First-principles data

1. AlOF (space group Cmcm): r²SCAN r2SCAN electronic dielectric constant 2.43
2. PtRh$_{3}$Y$_{3}$LaSbTe$_{3}$ (space group R3m): perturbation theory (r²SCAN) clamped-ion permittivity ε$_{∞}$ used for AMSET transport calculations 17.0
3. Sc10Ti4N15 (space group C2/m), (22-1) surface: r²SCAN γ$_{surf}$ 1.42 J m-2
4. BaMgNi2O6 (space group R-3): r²SCAN ρ 4.68 g/cm^3, energy relative to competing phases 21 meV atom⁻¹, cohesive energy 4.85 eV/atom
5. AlGaNb$_{2}$Ti$_{4}$H$_{2}$ (space group I4/mmm), (001) slab: GGA-PBEsol γ$_{surf}$ 2.15 J m-2
6. Al$_{9}$Co$_{2}$Sr (space group P6/mmm), (11-21) slab, non-spin-polarized: r²SCAN γ$_{surf}$ 1.48 J m-2
7. Ba2YO4 (space group I4/mmm), (102) surface: r²SCAN γ$_{surf}$ 0.35 J m-2
8. AlNi$_{2}$Li (space group Fm-3m): r²SCAN bulk modulus B$_{0}$ 130 GPa
9. Se2S (space group C2), wavelength: 580, thickness: 500, diameter: 5, bias: 0, gap: HSE06, bands: semilocal: HSE06, with r²SCAN's spin-orbit correction calculated band gap energy E$_{g}$ of the photodiode material 2.03 eV
10. Ta$_{3}$CoY$_{2}$Ba$_{6}$O$_{18}$ (space group R-3): r²SCAN+rVV10 magnetization M 0.00 μB/atom
11. NbMg$_{3}$N$_{3}$F (space group Pmmm): r²SCAN minimum plasma frequency over polarization directions 0.35 eV, intermediate-to-maximum principal plasma frequency ratio 0.37, solar absorption efficiency of a flat surface 63 %, visible light transmittance of a film 10 nm thick 93 %, negative of the ratio of the real to the imaginary part of the permittivity at 633 nm 0.00, reflectance at 633 nm 8 %
12. TaC (space group P63/mmc): r²SCAN+rVV10 bulk modulus B$_{0}$ 345 GPa; vs measured: TaC (Fm-3m): bulk modulus 330 GPa (298 K, isothermal)
13. Sr$_{2}$C$_{12}$HF (space group P-6m2): phonons alone in r²SCAN, at 300 K electron λ$_{mfp}$ (300 K, r2SCAN, any SOC correction applied) 17.5 nm, phonon-limited electrical resistivity at 300 K (r2SCAN, including any spin-orbit correction) 9.40 μΩ·cm
14. Sr$_{3}$Ge$_{2}$O$_{7}$ (space group I4/mmm), temperature: 300: Boltzmann equation in r²SCAN r²SCAN-calculated mean κ$_{ph}$ at 300 K 7.8 W/(m K), lattice contribution to the thermal conductivity along the least conducting axis at 300 K, calculated by solving the BTE with the r²SCAN functional 5.15 W/(m K), max-to-min anisotropy ratio of the phonon thermal conductivity at 300 K from r²SCAN BTE calculations 1.76, mean phonon Γ/ω at 300 K (r2SCAN BTE) 2.50 %, relative coherence contribution to the lattice thermal conductivity at 300 K (BTE, r2SCAN) 7.00 %
15. RhGa$_{2}$ScO$_{6}$ (space group P-3m1): r²SCAN bulk modulus B$_{0}$ 216 GPa
16. ThGd$_{2}$CaAs$_{4}$ (space group I4/mmm), (001) slab: r²SCAN γ$_{surf}$ 0.71 J m-2
17. Pb$_{4}$SrSe$_{5}$ (space group P4/mmm): r²SCAN's bands fitted to HSE06's (with spin-orbit coupling) HSE06+SOC band gap of the bands used 0.29 eV
18. Nb$_{3}$Ta$_{2}$Cs$_{5}$O$_{10}$F$_{10}$ (space group I4/m): a symmetry test for piezoelectricity maximum energy harvesting figure of merit e$_{31}$,f²/ε 0.0 GPa, piezoelectric d coefficient for hydrostatic loading 0.0 pC/N, maximum shear piezoelectric coefficient 0.0 pC/N, maximum thickness-shear electromechanical coupling coefficient k² 0.0 %
19. Ga$_{2}$CdGeAs$_{4}$ (space group P222$_{1}$): r²SCAN+rVV10 highest principal lattice thermal conductivity (LTC) at 300 K from an r2SCAN phonon BTE calculation 10.01 W/(m K)
20. Al2NiTb (space group Cmcm, No. 63): GGA-PBEsol bulk modulus B$_{0}$ 97 GPa
21. Li3Pd2Be13 (space group P-6m2), spin-orbit: if heavy: r²SCAN r2SCAN square-wire resistivity ρ (w = 8 nm, T = 300 K, any SOC correction included) 41.5 μΩ·cm
22. Al$_{3}$B$_{4}$ (space group Immm): r²SCAN average volume per atom 9.3 Å³ per atom
23. AlIn$_{2}$AgO$_{5}$ (space group P-6m2): r²SCAN, of the electrons alone, at long wavelengths Δn 0.083, optical index n 2.087
24. InNaGeSe$_{4}$ (space group I-4): r²SCAN+rVV10 magnetization M 0.00 μB/atom